DFT results

Q: What does DFT (r2SCAN) give for ordered KBeAs0.25P0.75 (No. 44)?
A: The hole conductivity effective mass (directional harmonic mean) is 0.399 m_e.